With r²SCAN, we obtain for Sn as a dilute alloying solute in orthorhombic TiRu3O8 [Immm, #71] (remark: it replaces Ru; with a chemical potential of -1.38 eV for the replaced atom) a heat of solution with respect to the pure elemental solute of -3.05 eV.
Calculations on Al_Mg in monoclinic MgSiAsP [Cc, #9] with HSE06 yield a (+1/0) charge transition level above the VBM of 1.82 eV and a donor ionization energy (+1/0) of 0.04 eV.
Calculations on orthorhombic YB [Cmcm, #63] with r2SCAN+rVV10 yield an energy per unit area required to peel a layer from the bulk of 110.5 meV/Å^2, an energy per atom required to isolate a layer from the bulk of 313 meV per atom, a N(EF) of the monolayer of 0.48 per eV per atom, a single-layer work function Φ of 3.49 eV and a M_tot (monolayer) of 0.24 μB per formula unit.
Calculations on orthorhombic ordered Cd0.5Zn0.5S(100) surface [Pmc21, #26] (top layer CdS, then ZnS, from the bulk band edges) with r²SCAN yield an ionisation energy of 6.03 eV.
Calculations on monoclinic Ir3Si5(010) surface [P21/c, #14] (top layer Si, then a half-occupied layer of Ir2Si2 and 2 Ir, from the bulk band edges) with r²SCAN yield a conduction band minimum below the vacuum level of 4.02 eV.
With HSE06, we obtain for N on S's site in La3CuSiS7 [P63] (site 6c at 0.12 0.59 0.28) a (+1/0) charge transition level above the VBM of 0.46 eV, a donor ionization energy (+1/0) of 2.21 eV, an acceptor ionization energy (0/-1) of 0.52 eV and a (0/-1) charge transition level below the CBM of 2.15 eV.
With r2SCAN+rVV10, we obtain for the (100) surface of Mg2Cd3Se5 [I-4m2] (ending in Mg2Cd3Se5 over Mg2Cd3Se5, from the bulk band edges) an ionisation energy of 6.22 eV.
Calculations on the (001) surface of LaIr2B2 [Fddd] (ending in Ir over LaB2) with r²SCAN yield a mean tensile surface stress (τ11 + τ22)/2 of 1.3 N/m.
Calculations on V_Se in orthorhombic La2SiO4Se [Pbcm, #57] with HSE06 (remark: further charges may be stable) yield a (+2/+1) charge transition level above the VBM of 2.01 eV, a (+2/+1) charge transition level below the CBM of 1.74 eV, a (+1/0) charge transition level above the VBM of 2.64 eV and a donor ionization energy (+1/0) of 1.11 eV.
Calculations on the (10-10) surface of silver subfluoride (Ag2F) [P-3m1, #164] (top layer a half-occupied layer of F, then Ag) with r²SCAN yield a displacement of surface fluorine atoms away from the middle of the slab of -0.25 Å.
Calculations on rhombohedral Zr2CO(0001) surface [R3m, #160] (top layer Zr, then C) with r²SCAN yield a WF of 4.44 eV.
With HSE06, we obtain for monoclinic Cs4PbO4(101) surface [P21/c, #14] (top layer 2 O, then O, from the bulk band edges) a conduction band minimum below the vacuum level of 1.05 eV.
With r²SCAN, we obtain for tetragonal La2MgCu2(110) surface [P4/mbm, #127] (top layer Cu, then La2Cu2) a WF of 3.75 eV.
With r2SCAN with HSE06 band edges, we obtain for V_In in cubic In7GeIrO8 [F-43m, #216] (24g (0.5, 0.25, 0.25), in the defect's most favourable growth limit) a defect formation energy of the -1 charge state for EF at the valence band edge of 4.28 eV and a defect formation energy of the -2 charge state for EF at the valence band edge of 6.65 eV.
Calculations on the (001) surface of Ba2Mn2As2O [C2/m] (ending in Ba over As) with r²SCAN yield a γ_surf of 0.48 J/m2.
With HSE06, we obtain for Al migration by the interstitial mechanism in ZnS [F-43m] (zinc-blende, charge +1) a 3D migration energy barrier Em of 0.77 eV.
Calculations on triclinic Ag2Pd(SO4)2(011) surface [P-1, #2] (top layer Ag, then O) with r²SCAN yield a mean tensile surface stress (τ11 + τ22)/2 of -0.4 N/m.
With r2SCAN with HSE06 band edges, we obtain for F on O's site in HfW2O8 [P213] (site 4a at 0.48 0.48 0.48) (remark: further charges may be stable) a (+1/0) charge transition level above the VBM of 4.06 eV and a donor ionization energy (+1/0) of 1.38 eV.
With HSE06, we obtain for Si on Ga's site in Ga2AlN3 [Imm2] a (+1/0) charge transition level above the VBM of 3.73 eV and a donor ionization energy (+1/0) of 0.04 eV.
Calculations on Sn_S in orthorhombic Sr2SnS4 [Ama2, #40] (8c position, (x, y, z) = (0.05, 0.27, 0.16), growth chemical potentials minimizing the defect's E_form) with r2SCAN+rVV10 with HSE06 band edges yield a midgap formation energy of 2.38 eV.
Calculations on Nd_Na in tetragonal Rb2NaHoF6 [I4/m, #87] with r2SCAN with HSE06 band edges yield a zero-phonon line energy E_ZPL for capture of a hole by the defect with charge +1 of 7.20 eV, a relaxation energy E_rel (hole capture, initial charge +1) of 1.90 eV, a mean phonon energy ħω for hole capture at q = +1 of 31 meV, a HR factor S, lower limit (h⁺ capture, charge state +1) of 61.2, a classical hole capture barrier from the configuration coordinate diagram (initial charge +1) of 3.70 eV and a PL peak position for radiative hole capture by the +1 charge state of 5.30 eV.
With r2SCAN+U, we obtain for a random solid solution of Mg(Ti0.25Cr0.75)2O4 [C2/m, #12] a mean atomic volume of 10.6 Å³ per atom.
With r2SCAN+rVV10 with HSE06 band edges, we obtain for Sc_Li in rhombohedral Cs2LiScCl6 [R-3m, #166] (remark: further charges may be stable) a (+2/+1) charge transition level above the VBM of 3.32 eV, a (+2/+1) charge transition level below the CBM of 2.09 eV, a (+1/0) charge transition level above the VBM of 4.59 eV and a donor ionization energy (+1/0) of 0.82 eV.
With r²SCAN, we obtain for rhombohedral HfTi2C2(01-12) surface [R-3m, #166] (top layer Ti, then C) a γ_surf of 2.44 J/m2.